Simulation summary

According to PET-OMAD-S (machine-learned potential), tetragonal Cs₂AuAlI₆ [P4/mmm, #123] (remark: without LO-TO splitting) has a top optical phonon of 285 cm⁻¹.